Calculated properties

Compound, Space group, Method, Remark, Result, experimental value
PbAg2S2, #164, HSE06, "doubtful: the step to a band edge, which was taken from another method's bands, may not hold here", calculated bandgap 1.0 eV, -
tetragonal PtS, -, PET-MAD-S 1.6 (machine-learned potential), -, formation enthalpy -0.6 eV atom⁻¹, "formation enthalpy -83.1 kJ/mol (cooperite (B17), 298 K)"